First-principles data

At the RPBE//rev-vdW-DF2 level, the reaction Rh(hfac)(CO)2* + H* → Rh(CO)2* + Hhfac* on Rh(111) (Hhfac: hexafluoroacetylacetone (enol), hfac: hexafluoroacetylacetonate) (remark: the saddle is only one stage's, and another may be higher; DFT didn't follow the whole path) shows an Ea relative to separately adsorbed reactants of 0.87 eV.
At the rev-vdW-DF2 level, the reaction N2H4* + O* → NH2NH* + OH* on the Mo(321) surface (remark: this method missed its lab check; the barrier may be too low, as DFT didn't follow the whole path) shows an Ea relative to separately adsorbed reactants of 0.42 eV.
According to rev-vdW-DF2, the surface reaction MoBr2_ads + H_ads → MoBr_ads + HBr_ads on Si-terminated Mo3Si(110) (remark: this method missed its lab check; the top lies below the separated reactants or products) has an Ea relative to separately adsorbed reactants of 1.25 eV.
According to rev-vdW-DF2, the reaction C2H5* + O* → CH3CH* + OH* on the Ru(0001) surface (remark: this method missed its lab check) has an Ea relative to separately adsorbed reactants of 1.36 eV.
According to RPBE//rev-vdW-DF2, the reaction Ti(N(CH3)2)2Cl2* + AlH3* → Ti(N(CH3)2)2Cl* + AlH3Cl* on Al-terminated γ-TiAl(110) (remark: further bonds break past the saddle) has an Ea relative to separately adsorbed reactants of 0.95 eV.
At the rev-vdW-DF2 level, Ta(CH3)_ads + H_ads -> Ta_ads + CH4_ads on Al3Ta(110) (Al-terminated) (remark: this method missed its lab check; the saddle is only one stage's, and another may be higher; a lower minimum lies just before the saddle; DFT didn't follow the whole path) shows an Ea relative to separately adsorbed reactants of 0.47 eV.
At the r2SCAN+rVV10//rev-vdW-DF2 level, the reaction CoH(tmeda)Cl* + H* → Co(tmeda)Cl* + H2* on Al/Co-terminated CoAl(110) (tmeda: tetramethylethylenediamine) (remark: the same calculation in rev-vdW-DF2 missed its lab check; the energy of spin polarization is rev-vdW-DF2's; the program warned about an electronic state; may be too high, as its change with spin is borrowed; the slab's lower magnetic state isn't used) shows an Ea relative to separately adsorbed reactants of 1.97 eV.
At the optB88-vdW//rev-vdW-DF2 level, the reaction Sc(N(CH3)2)3* + H* → Sc(N(CH3)2)2* + HN(CH3)2* on Al/Sc-terminated Al3Sc(111) (remark: the same calculation in rev-vdW-DF2 missed its lab check; the saddle is only one stage's, and another may be higher; DFT didn't follow the whole path) shows an Ea relative to separately adsorbed reactants of 1.10 eV.